First-principles data

orthorhombic Al2Ca5Si2N8 (Pbcn, No. 60) was studied in r²SCAN, where its bulk modulus B equals 137 GPa.

Within r²SCAN, orthorhombic AlGaAg3 (Cmcm, No. 63) is found to have a volume-normalized absorption cross section of a small nanosphere in water (400–700 nm) of 12 μm²/μm³ and a volume-normalized absorption cross section of a small nanosphere in water (700–1350 nm) of 2.6 μm²/μm³.

Within r²SCAN, tetragonal CoSn2 (cobalt distannide) (I4/mcm, No. 140) is found to have a reflectance at a wavelength of 450 nm of 51 %, a reflectance at a wavelength of 550 nm of 50 %, a reflectance at a wavelength of 633 nm of 53 % and a reflectance at a wavelength of 650 nm of 54 %.

cubic Ni2Ta4N (Fd-3m, No. 227) was studied in r²SCAN, where its PDOS(EF) of tantalum 5d orbitals per eV per atom of Ta equals 0.65, its PDOS(EF) of nickel 3d orbitals per eV per atom of Ni equals 0.69 and its PDOS(EF) of nitrogen 2p orbitals per eV per atom of N equals 0.074.